Calculated properties

H-covered Si(110), reaction SiH2(g) + H* → SiH3* (insertion in a surface bond) at a surface Si atom, 1.25 nm² cell by ωB97M-V//r²SCAN+rVV10 with a CCSD(T) cluster correction (remark: not checked against measurements; a structure isn't fully relaxed) -> adsorption energy before reaction (negative if bound) -0.82 eV, reaction energy (from the separated reactants to the product) -2.66 eV
amorphous SiO2 with an areal fluorine density of 4.1 atoms/nm², etch step (*O)SiF3 + HCl(g) → *OH + SiClF3(g) (HCl breaking the last Si-O back bond; once the site has reacted with 1 HF), scission of the 1.61 Å bond at the Si with starting bonds Si-F 1.56, 1.57, 1.57 Å and Si-O 1.61 Å, in-plane cell area 1.45 nm² by rev-vdW-DF2//r²SCAN+rVV10 (remark: not checked against measurements; one patch of a glass that a learned potential made; one site of one small amorphous model; the surface is metastable, as it has a lower form) -> adsorption energy before reaction (negative if bound) -0.16 eV, reaction energy (from the separated reactants to the separated products) 0.19 eV, reaction energy (from the separated reactants to the adsorbed products, before desorption) -0.09 eV, desorption energy of the gaseous product 0.28 eV